r2SCAN+D3(BJ) run on Pt₆AuSb [Fm3̄m] finished: formation energy from the elements = -0.10 eV/atom
r2SCAN run on Mg₂Zn₃S₃Se₂ [Cm] finished: formation energy from the elements = -1.17 eV/atom